{"compound": "β-silicon carbide", "system": "Y-for-Si substitution (YSi), charge +1, 2 unpaired electrons", "method": "DFT-PBEsol", "remark": "from a small supercell, whose images affect the defect strongly", "on-site spring constant k_min of yttrium in the most compliant direction [eV/Å²]": 15.0, "intermediate principal value of the onsite force-constant tensor Φii of the yttrium atom [eV/Å²]": 17.1, "on-site IFC of Y (stiffest axis) [eV/Å²]": 18.7}